Calculated properties

1. LaYCo₂O₆ (Pmc2₁, #26): r2SCAN+U distance between the nearest cobalt and oxygen atoms 1.89 angstrom, distance between the nearest yttrium and oxygen atoms 2.27 angstrom, distance between the nearest lanthanum and oxygen atoms 2.37 angstrom
2. Sr₂LuWO₆ (C2/m, #12): r2SCAN+U electron effective mass m* along a direction tilted 4° from the reciprocal axis a* 0.66 m_e, effective electron mass at 4° to the c direction 1.3 m_e, electron effective mass along [010] 1.3 m_e
3. C₄H₆AgN₃ (Pna2₁, #33): r2SCAN+rVV10 electric field gradient (EFG) V_zz at silver nuclei 23.4 ×10²¹ V/m², electric field gradient asymmetry η at the silver nucleus 0.81
4. PdPt₄Se₈ (R3̄m, #166): r²SCAN imaginary part of the interband dielectric function at 3 eV 10, imaginary part of the interband dielectric function at 5 eV 4.7
5. Ba₃Tm₂O₅Cl₂ (I4/mmm, #139): r²SCAN electric field gradient (EFG) V_zz at chlorine nuclei 1.29 ×10²¹ V/m², electric field gradient asymmetry η at the chlorine nucleus 0.00, absolute value of eQV_zz/h at the chlorine nucleus 2.56 MHz, highest Cl NQR frequency 1.28 MHz
6. Sc₃Cu₄Si₂ (P6̄2m, #189): r²SCAN number of 3d electrons per scandium atom in filled states 1.9, Sc 3d-band center vs. E_F (occupied states) -1.97 eV, number of 3d electrons per copper atom in filled states 9.7, Cu 3d-band center vs. E_F (occupied states) -3.16 eV, number of 3p electrons per silicon atom in filled states 3.5, Si 3p-band center vs. E_F (occupied states) -2.66 eV
7. Li4Al3Si3O12Cl (P-43n): r²SCAN number of 3p electrons per aluminum atom in filled states 0.7, occupied Al 3p band center relative to the valence band maximum -3.23 eV, number of 3p electrons per silicon atom in filled states 0.9, occupied Si 3p band center relative to the valence band maximum -3.74 eV, number of 2p electrons per oxygen atom in filled states 5.2, occupied O 2p band center relative to the valence band maximum -2.13 eV
8. Rb₂FeGaSe₄ (Fddd, #70): r2SCAN+rVV10 formation energy -0.97 eV per atom
9. Hf₅FeCo₄ (P4/mmm, #123): r²SCAN G-modulus 82.9 GPa, Young's modulus E 210 GPa, Poisson's ratio (μ) 0.27, density 12.4 g/cm^3, bulk modulus −V(∂P/∂V) 152 GPa, universal anisotropy 0.03
10. Y₃Al₃Si₂ (Cmcm, #63): r²SCAN imaginary part of the interband dielectric function at 3 eV 14, imaginary part of the interband dielectric function at 5 eV 8.6
11. Y₃Te₂S (I4/mmm, #139): r2SCAN+rVV10 Fermi-level DOS projected onto Y 4d orbitals (per eV per Y atom) 0.64, Fermi-level DOS projected onto Te 5s orbitals (per eV per Te atom) 0.006, Fermi-level DOS projected onto Te 5p orbitals (per eV per Te atom) 0.076, Fermi-level DOS projected onto S 3p orbitals (per eV per S atom) 0.044
12. C₁₂H₁₆Cl₂MnN₂O₃ (P1̄, #2): HSE06 computed energy gap 3.82 eV
13. Li₃Tl(NO₃)₄ (R32, #155): r²SCAN distance between the nearest nitrogen and oxygen atoms 1.25 angstrom, distance between the nearest lithium and oxygen atoms 2.04 angstrom, distance between the nearest thallium and oxygen atoms 2.68 angstrom
14. Rh₆CuZn₅ (Immm, #71): r²SCAN number of 4d electrons per rhodium atom in filled states 8.7, Rh 4d-band center vs. E_F (occupied states) -1.97 eV, number of 3d electrons per copper atom in filled states 9.6, Cu 3d-band center vs. E_F (occupied states) -2.60 eV, number of 3d electrons per zinc atom in filled states 10, Zn 3d-band center vs. E_F (occupied states) -6.70 eV
15. HfTiAs₂Te₂ (Imm2, #44): r²SCAN absolute value of eQV_zz/h at the titanium nucleus 13.5 MHz, highest Ti NQR frequency 2.89 MHz, electric field gradient (EFG) V_zz at arsenic nuclei 22.2 ×10²¹ V/m², electric field gradient asymmetry η at the arsenic nucleus 0.19, absolute value of eQV_zz/h at the arsenic nucleus 167 MHz, highest As NQR frequency 84.1 MHz
16. Ga2Mo3O12 (Pbcn): r2SCAN shifted to the HSE06 gap energy at which direct absorption first reaches 1 per micrometre 5.38 eV, computed absorption onset relative to the band gap 0.10 eV, energy at which direct absorption first reaches 10 per micrometre 5.54 eV, 589 nm absorption coefficient due to k-conserving transitions 0.00 per μm, photovoltaic efficiency limit of a 0.5 μm film from direct optical transitions 0.0 %
17. FePdO₄ (I4₁md, #109): r2SCAN+U Fermi-level DOS projected onto Fe 3d orbitals (per eV per Fe atom) 0.16, Fermi-level DOS projected onto Pd 4d orbitals (per eV per Pd atom) 0.23, Fermi-level DOS projected onto O 2p orbitals (per eV per O atom) 0.24
18. HfCrGa₂ (Pnma, #62): r²SCAN V/N 16.4 Å³/atom
19. Ta₂MnB₂ (P4/mbm, #127): r²SCAN maximum sphere-projected spin moment 1.36 μ_B, energy of the lowest competing magnetic order relative to the lowest altermagnetic order -19 meV per magnetic atom
20. La₂Ir₄GaSb₃ (P4̄m2, #115): r²SCAN unscreened Drude plasma energy 3.37 eV, lowest principal unscreened plasma frequency 2.25 eV, lowest plasmon energy 16.00 eV, total solar absorptance of an opaque surface 50 %, visible light transmittance of a 10 nm film 32 %, hyperbolic bandwidth 0.00 eV
21. Pb₂Te₃ (C2/c, #15): r2SCAN+rVV10 occupied Te 5p band center relative to the valence band maximum -2.43 eV
22. Y₂IrPd₃Ge₄ (P4̄m2, #115): r²SCAN reflectance at a wavelength of 450 nm 45 %, reflectance at a wavelength of 550 nm 49 %, reflectance at a wavelength of 633 nm 59 %, reflectance at a wavelength of 650 nm 60 %
23. LaMgIn₂ (Fm3̄m, #225): r²SCAN Fermi-level DOS projected onto La 5d orbitals (per eV per La atom) 0.56, Fermi-level DOS projected onto La 4f orbitals (per eV per La atom) 0.19, Fermi-level DOS projected onto In 5s orbitals (per eV per In atom) 0.079, Fermi-level DOS projected onto In 5p orbitals (per eV per In atom) 0.45
24. TlSnBrF₂ (P2₁/m, #11), 119Sn Mössbauer spectrum: r2SCAN+rVV10 δ(Sn) relative to CaSnO₃ or SnO₂ 3.57 mm/s, Sn quadrupole splitting 2.10 mm/s, electric field gradient (EFG) V_zz at tin nuclei -25.1 ×10²¹ V/m², electric field gradient asymmetry η at the tin nucleus 0.21
25. Tl₃Ca₂PaS₆ (C2/m, #12): r2SCAN+SOC SOC-induced valence-band spin splitting 0.00 meV, spin-splitting coefficient α_VB 0.00 eV Å, conduction-electron spin splitting 0.00 meV, spin-splitting parameter α of the conduction band 0.00 eV Å
26. TaMo₄Se₁₀ (P1, #1): r2SCAN+rVV10 elastic modulus c44 24.1 GPa, elastic modulus c55 64.9 GPa, elastic modulus c66 19.4 GPa, elastic modulus c14 -6.8 GPa, elastic modulus c15 1.0 GPa, elastic modulus c16 3.8 GPa
27. Rb₂GdIrO₆ (Fm3̄m, #225): r²SCAN intraband plasma frequency 1.33 eV, root mean square (RMS) electron velocity on the Fermi surface 1.35 ×10⁵ m/s, ρ·λ 39.6 ×10⁻¹⁶ Ω m²
28. Ca₂Ni₃Cu₄ (Fmmm, #69): r²SCAN reflectance at a wavelength of 450 nm 53 %, reflectance at a wavelength of 550 nm 59 %, reflectance at a wavelength of 633 nm 62 %, reflectance at a wavelength of 650 nm 62 %
29. Sc₂AuS (Cmcm, #63): r²SCAN electric field gradient (EFG) V_zz at sulfur nuclei -2.06 ×10²¹ V/m², electric field gradient asymmetry η at the sulfur nucleus 0.85, absolute value of eQV_zz/h at the sulfur nucleus 3.46 MHz, highest S NQR frequency 1.93 MHz
30. AlTaO₄ (Cmmm, #65): r²SCAN energy above the hull (EAH) 57 meV per atom, cohesive energy of the solid 6.97 eV per atom, density 7.29 g/cm^3, formation energy with SOC -3.150 eV per atom [experiment: AlTaO4 (alumotantite, Pbcn): density 7.47 g/cm³]
31. Ni₂PdTe₂ (C2/c, #15): r²SCAN real part of the dielectric function at 633 nm -6.4, optical dielectric constant (imaginary part, 633 nm) 15
32. TiNbNi₂ (P4/mmm, #123): r²SCAN unscreened Drude plasma energy 5.36 eV, lowest principal unscreened plasma frequency 3.44 eV, lowest plasmon energy 16.18 eV, −ε′/ε″ (633 nm) 0.18, total solar absorptance of an opaque surface 39 %, visible light transmittance of a 10 nm film 30 %